Computed values

HfRh (No. 51); GGA-PBEsol; lowest optical phonon at the zone centre (negative if imaginary) 45.55 cm⁻¹
In2AgSn2 (No. 156); GGA-PBEsol; lowest optical phonon at the zone centre (negative if imaginary) 56.37 cm⁻¹
Zr3In2Al (P4/mmm); PET-OMat-S (machine-learned potential); lowest optical phonon at the zone centre (negative if imaginary) 72.42 cm⁻¹
Cd2SiGePAs3 (No. 1), using the Zn2SiGePAs3 cell parameters; r²SCAN; lowest optical phonon at the zone centre (negative if imaginary) 32.19 cm⁻¹
Ga3AlNAs3 (No. 8); GGA-PBEsol; lowest optical phonon at the zone centre (negative if imaginary) 59.09 cm⁻¹
MoSiGe (P3212), +1.5% biaxial strain in the (0001) plane; HSE06; lowest optical phonon at the zone centre (negative if imaginary) 153.2 cm⁻¹
Cs2Li2TiTe4 (No. 21); r²SCAN; lowest optical phonon at the zone centre (negative if imaginary) 25.46 cm⁻¹; mean electronic relative permittivity 4.592; long-wavelength refractive index (mean over directions) 2.143
SbRh3 (Pm-3m), +2.4% biaxial strain in the (001) plane; PET-OMat-S (machine-learned potential); lowest optical phonon at the zone centre (negative if imaginary) 93.54 cm⁻¹